DFT results

Ge3SSeTe(010) surface (Cm), t_film = 6.0 Å; PW91; surface energy: 0.28 J/m2
Al2Ga2P2AsSb(010) surface (Cm), t_film = 8.0 Å; CHGNet 0.3.0+D3(BJ) (machine-learned potential); surface energy: 0.62 J/m2
fcc Fe(001) surface, t_film = 7.0 Å; PET-OMat-S (machine-learned potential) (remark: not the ground state); surface energy: 2.50 J/m2 [experiment: Fe (γ, Fm-3m): mean surface energy = 2.1 J/m² (polycrystal)]
δ′-Ti2N (I41/amd), (110) surface, 7.3 Å film; SevenNet-l3i5 (machine-learned potential); surface energy: 2.01 J/m2
beta-Si3N4(0001) surface (P63/m), t_film = 7.3 Å; AM05 (remark: doubtful: it includes the strain energy of another functional's geometry); surface energy: 2.93 J/m2 [experiment: Si3N4 (phase not stated): mean surface energy = 1.8 J/m² (powder, clean, not oxidised)]
La3ScGe3 (P-6m2), (11-20) surface, 11.7 Å film; PET-OMAD-S (machine-learned potential); surface energy: 0.84 J/m2
9R-ZnS (R3m), (11-20) surface, 7.5 Å film; revTPSS (remark: doubtful: it includes the strain energy of another functional's geometry); surface energy: 0.39 J/m2
IrPd (R-3m), (11-20) surface, 8.2 Å film; r²SCAN (remark: doubtful: it includes the strain energy of another functional's geometry); surface energy: 2.32 J/m2